Calculated properties

## ordered SnS1.5Te0.5, Nb_Sn (next to 4 S and 2 Te) in a sheet, substitution level 1/12
r2SCAN+D3(BJ) results
work function φ: 5.40 eV